DFT results

Pt4RhNi5 (P4/mmm) by DFT (r2SCAN) => net magnetic moment 0.7 μB per atom
Pt3PdRh4 (C2/m) by DFT (r2SCAN) => states at the Fermi level per eV per atom of its element (Rh 4d) 1.80, states at the Fermi level per eV per atom of its element (Pd 4d) 1.29, states at the Fermi level per eV per atom of its element (Pt 5d) 1.43